First-principles data

[r2SCAN+rVV10 with HSE06 band edges] MoxW1−xS2 (x = 0.5)/PtSeTe bilayer (remark: this method failed a lab check: barrier for holes): hole barrier from the lower sheet into the upper = 1.15 eV
[r2SCAN+rVV10 with HSE06 band edges] GaS/MoTeS bilayer (remark: this method failed a lab check: barrier for holes): hole barrier from the lower sheet into the upper = 0.601 eV
[r2SCAN+rVV10 with HSE06 band edges] MoSe2 on In2Se3-oct (remark: this method failed a lab check: barrier for holes): hole barrier from the lower sheet into the upper = -1.12 eV
[r2SCAN+rVV10 with HSE06 band edges] PtSSe/MgAl2Se4 bilayer (remark: this method failed a lab check: barrier for holes): hole barrier from the lower sheet into the upper = 0.610 eV
[r2SCAN+rVV10 with HSE06 band edges] YOBr/Bi2Te3 bilayer (remark: this method failed a lab check: barrier for holes): hole barrier from the lower sheet into the upper = 2.43 eV
[r2SCAN+rVV10 with HSE06 band edges] MoSTe/antimonene bilayer (remark: this method failed a lab check: barrier for holes): hole barrier from the lower sheet into the upper = -0.0467 eV
[r2SCAN+rVV10 with HSE06 band edges] HfSeS/antimonene bilayer (remark: this method failed a lab check: barrier for holes): hole barrier from the lower sheet into the upper = 1.13 eV
[r2SCAN+rVV10 with HSE06 band edges] Bi2Te3/PbI2 bilayer (remark: this method failed a lab check: barrier for holes): hole barrier from the lower sheet into the upper = -1.19 eV